According to r2SCAN, the (100) surface of Tb2MgGe2 in P4/mbm (ending in Mg over Ge and, on the other side, ending in Ge over Tb) has a mean surface energy of 1.28 J/m² and a mean tensile surface stress averaged over directions of 0.8 N/m.
According to r2SCAN+U, CoLa2Ba2Te2O12 (01-15) in R-3 (LaO2 termination above Ba) has a surface energy of 1.28 J/m².
At the HSE06 level, Pb(Bi) in Bi3LaTe6 in P21/m (Wyckoff position 2e at (0.6, 0.25, 0.15)) shows a transition level above valence band (0/-1) of 0.00 eV and a transition level below conduction band (0/-1) of 1.13 eV.
According to r2SCAN, Te at infinite dilution in PdScGe in P-62m (remark: it replaces Ge) has a heat of solution at saturation of 0.65 eV and a change of volume of 9.1 Å³ per solute atom.
According to r2SCAN, MnZn4S5 (010) in Cm (MnZn4S5 termination above MnZn4S5) has a surface energy of 0.57 J/m².
According to r2SCAN+rVV10, a random solid solution of Cd0.636Ge0.364Se in P63mc (remark: The cell didn't keep the structure that is given, since its atoms moved up to 2.4 Å from their sites, so its values are those of a distorted form) has a formation energy of -0.44 eV per atom.
According to r2SCAN with HSE06 band edges, Al(Si) in β-Si3N4 in P63/m (in the growth regime where the defect forms most readily) has a formation energy with Fermi level at valence band top (charge 0) of 2.00 eV and a formation energy with Fermi level at valence band top (charge -1) of 2.87 eV.
According to r2SCAN, Al at infinite dilution in PdErAs in Pnma (remark: it replaces Er; with a chemical potential of -3.15 eV for the replaced atom) has a heat of solution from its element of 0.50 eV.